First-principles data

ZrHfO4 (No. 7), nearest-neighbor H(i)–Y(Zr) pair, total magnetization (μB): 1 for q = +1, 0 for q = 0, metastable minimum for q = 0 by DD-r2SCAN (remark: the same atoms are lower as another defect) -> mass-weighted structural difference ΔQ = (Σ m_i ΔR_i²)^½ between charge states +1 and 0 3.22 amu^½ Å, maximum displacement of any atom between the q = +1 and q = 0 geometries 0.15 Å
amorphous ZnSnO3, one Ne atom, at one cell's lowest site, centred 2.29 Å from the nearest atom of the undisturbed glass, closest contact Ne to O 2.41 Å by r2SCAN+rVV10 (remark: not checked against measurements; a learned potential made the glass) -> dissolution energy (referenced to the free gas, negative if favorable) 0.45 eV, zero-point energy (ZPE) contribution to the energy of solution 0.04 eV
BAs (No. 216), O substituting for As at the (111) coherent twin boundary, twinned by rotation, not reflection, net charge +1 by r2SCAN (VASP) (remark: not checked against measurements; uncertain by about 0.005 eV from the potential step across the fault) -> dopant segregation energy at the site closest to the fault plane, taken from the side of the polar fault with the lower dopant energy, negative values meaning segregation is favored -0.005 eV
Si+Sn co-substituted HfO2 with the tetragonal P42/nmc structure (cation-site fractions: 6.25% Si, 6.25% Sn), fully relaxed, single Hf28Si2Sn2O64 SQS by HSE (remark: not checked against measurements; the tetragonal cell is distorted, and is tetragonal only on average) -> minimum pseudocubic lattice parameter 5.042 Å, intermediate pseudocubic lattice parameter 5.078 Å, longest edge of the pseudocubic cell 5.262 Å
amorphous In-Ga-Zn oxide (In:Ga:Zn = 3:2:1), O atom (bonded to 2 In and 1 Ga; 2.92 Å from the defect) at interstitial H (charge -1; as a hydroxyl; nearest metals Ga at 2.4 Å, Ga at 2.5 Å, In at 2.6 Å, In at 2.9 Å and Ga at 3.3 Å) by LAK on r2SCAN geometries (remark: such values missed their lab check; a learned potential made the glass; metals trap two of the electrons, and in HSE06 such forms are almost never as stable as charge +1) -> C_Q(¹⁷O) 5.20 MHz
HfSiO4 (I41/amd), Fe on Hf's site, charge 0, spin 3, about C1 symmetry, nucleus: Si with 4 O at 1.59 to 1.67 Å, 3.28 Å from the atom with the most spin by HSE (remark: the ground state is unsure; the isotropic part lacks core polarization) -> isotropic HFCC of ²⁹Si 4.45 MHz, b(²⁹Si) (A∥ = a + 2b) -0.32 MHz
FeF3(01-12) at its fivefold site, reaction FeCl2* + F* → Fe vacancy + FeFCl2(g) at a top Fe atom (originally bonded to 5 F), 1.33 nm² supercell by rev-vdW-DF2//r2SCAN+rVV10 (remark: not checked against measurements; a state may be metastable) -> desorption energy of the volatile etch product 3.05 eV
pristine Nb(110), ordered monolayer of the phosphonic acid C12H27O3P (R-PO(OH)2 → RPO3H* + ½ H2, R = dodecyl), 4.34 molecules per square nanometre, with 1 in the computational cell by BEEF-vdW on rev-vdW-DF2 geometries (remark: this kind of calculation missed its lab check; such changes were mostly too negative) -> ΔΦ -2.22 eV